Computed values

## NiPt9In2 (P4/mmm)
r2SCAN results
maximum integrated spin magnetization within an atomic sphere: 1.21 μB